First-principles data

crystal; system; functional; remark; result
V_N–F pair near the SiO₂/GaN(11̄00) heterointerface; depth in GaN = 0.5 Å, relative to interface 1; DFT-HSE06; "one site in one model; a metastable level; this method missed its lab check"; "thermodynamic charge transition level ε(+2/+1) referenced to the GaN valence band maximum 1.88 eV; thermodynamic charge transition level ε(+1/0) referenced to the GaN valence band maximum 1.60 eV"
interfacial N dangling bond backed by three Ga, with F added, in Si₃N₄ on the polar faces of GaN; 1.1 Å deep in GaN, interface 2, N-face (0001̄) GaN/Si₃N₄; HISS; "one site in one model; a lower structure may be missing; the passivant doesn't stay bonded at the defect; the defect moves or rebonds away from this site; the same calculation in HSE06 missed its lab check"; "thermodynamic charge transition level ε(0/-1) referenced to the GaN valence band maximum 1.89 eV; thermodynamic charge transition level ε(-1/-2) referenced to the GaN valence band maximum 2.37 eV"